DFT results

Within DD-PBE0, two hydrogen atoms substituting for one oxygen atom in a low-density amorphous InGaZnO4 model (5.24 g/cm³) (average over sites) (remark: a learned potential made the glass; not checked against measurements) is found to have a ΔEr per H, empty vacancy (charge 0) + H2(g) → filled vacancy (charge 0), Fermi level at the conduction-band minimum, negative = exothermic of 0.03 eV and a ΔEr per H, empty vacancy (charge +2) + H2(g) → filled vacancy (charge 0), Fermi level at the conduction-band minimum, negative = exothermic of -0.71 eV.